DFT results

Mo (space group Im-3m) was studied in PBEsol (remark: not checked against measurements), where its formation energy of an Mo Frenkel pair (isolated vacancy and interstitial) equals 10.63 eV.